DFT results

LAK on r2SCAN geometries predicts that a Zn atom (bonded to 4 O; 2.39 Å from the defect) at an O vacancy holding two H (charge +2; as one H on metal and a hydroxyl; the missing O was bonded to 3 Ga; nearest metals Ga at 1.6 Å, Ga at 2.0 Å, Ga at 2.3 Å, Zn at 3.1 Å and Ga at 3.2 Å) in amorphous gallium-zinc oxide (2:1 Ga:Zn) (remark: such values missed their lab check; a learned potential made the glass) has a ⁶⁷Zn NQCC (C_Q) of -24.8 MHz.
vdW-DF2 gives SiH3 on Ru(0001)-(1×1)-H with H in fcc hollow sites (molecularly adsorbed at 0.99 per nm²) (remark: not checked against measurements; a bond of the surface opens) an adsorbate binding energy Eb (more negative = stronger binding) of -1.17 eV.
scalar-relativistic LDA predicts that an isolated system of one neutral argon atom and one neutral tellurium atom (lowest state identified, spin-unrestricted SCF) (remark: unlike r2SCAN's) has a number of spin-up minus spin-down electrons with the atoms 0.3 Å apart of 0.00, a number of spin-up minus spin-down electrons with the atoms 0.6 Å apart of 2 and a number of spin-up minus spin-down electrons with the atoms 0.9 Å apart of 0.00.
r2SCAN+rVV10 gives the reaction Si-OH + NH3 → Si-NH2 + H2O of one molecule with one Si-OH bond in OH-containing amorphous SiO2 (OH/Si molar ratio 1/6, cell composition Si36O75H6) (scission of one typical 1.61 Å bond, first shell of attacked Si: 4 O, of departing O: 1 H + 1 Si, O-centered angle involving this bond 125°) (remark: barely checked against measurements; the glass is a bond-switching model; probably about 0.2 eV too low, to judge by coupled cluster on molecules) a reaction barrier measured from the free molecule and the empty glass of 1.23 eV and a reaction barrier measured from the molecule's most stable state beside the bond of 1.41 eV.
PBEsol + Boltzmann transport with a constant mean free path gives Cr2B in I4/mcm (r2SCAN structure) (remark: the same calculation in r2SCAN missed its lab check; the lattice has imaginary phonons at 295 K in one or more functionals; a component's sign depends on the scattering that is assumed; so anisotropic that a polycrystal's value can lie far from the mean) an ordinary Hall coefficient R0 at 295 K in a weak field parallel to a (negative for electron-like carriers) of -1.41 ×10⁻¹⁰ m³/C, an ordinary part of the weak-field Hall coefficient at 295 K for H//c (RH < 0 if electron-like) of 0.204 ×10⁻¹⁰ m³/C and a direction-averaged initial slope dρ_H/dB of the ordinary Hall resistivity at 295 K (negative if electron-like) of -0.873 ×10⁻¹⁰ m³/C.
HSE06 predicts that wurtzite GaN with 4.17% Zn and 2.08% Ta on the cation sublattice (fully relaxed, single Ga45Zn2TaN48 SQS, single domain) (remark: not checked against measurements) has a C11 of 355 GPa, a C12 of 133 GPa, a C13 of 99 GPa, a C33 of 381 GPa and a C44 of 96 GPa.
rev-vdW-DF2 predicts that the sublimation Al2(C7H17N2O)2(Me)4(s) → Al2(C7H17N2O)2(Me)4(g) (C7H17N2O has SMILES CN(C)CC([O-])CN(C)C) (molecular crystal, space group P-1, 1 formula unit per primitive cell, hypothetical packing copied from the In analogue, an ordered model of a disordered crystal) (remark: this method missed its lab check on differences between like compounds; this functional's sublimation energies depend on the pseudopotentials) has a static-lattice sublimation energy of 132.7 kJ/mol, a sublimation enthalpy at 298 K, estimated as the static lattice energy magnitude minus 2RT of 127.8 kJ/mol, an energy cost of breaking up the lattice into free molecules without geometry relaxation of 155.5 kJ/mol and an energy of the gas-phase optimised molecule relative to the isolated molecule in its crystal conformation of -22.8 kJ/mol.
LAK ΔSCF on r2SCAN geometries predicts that a Zn atom (neighbours O at 1.99, 2.01, 2.08 and 2.08 Å; nearest metal Ga at 2.86 Å; 2.27 Å from the defect) at an O vacancy (charge +2; the missing O was bonded to 1 Ga and 2 Zn; nearest metals Zn at 2.3 Å, Zn at 3.0 Å, Ga at 3.4 Å, Zn at 3.5 Å and Ga at 3.6 Å) in amorphous InGaZnO4 (remark: not checked against measurements; a learned potential made the glass; includes a lasting rearrangement of the glass; without the cell's charged background, about 0.2 eV higher per unit of positive charge) has a XPS chemical shift ΔEb of the Zn 2p level relative to its mean in the defect-free film of 0.99 eV.